| Compound | Symmetry | Case | Method | Result |
|---|---|---|---|---|
| Ca2RhPdGa | Imm2 | - | r2SCAN | density of states within about 0.2 eV of the Fermi level 0.414 states/eV per atom |
| platinum ditelluride | P-3m1 | under +2.25% shear between [1-100] and [11-20] | vdW-DF3-opt2 | density of states within about 0.2 eV of the Fermi level 0.427 states/eV per atom; mean Fermi velocity 5.566 10⁵ m/s; energy relative to the unstrained cell 2.047 meV/atom; shear stress 1.148 GPa |
| ordered Cd0.5Zn0.5PbAs2 | I-4 | lattice parameters set to CdZnPb2Sb4 values | MS0 | density of states within about 0.2 eV of the Fermi level 0.105 states/eV per atom |
| ZrWS2Te2 | P3m1 | P = 4 GPa | MS-PBEl | density of states within about 0.2 eV of the Fermi level 0.394 states/eV per atom |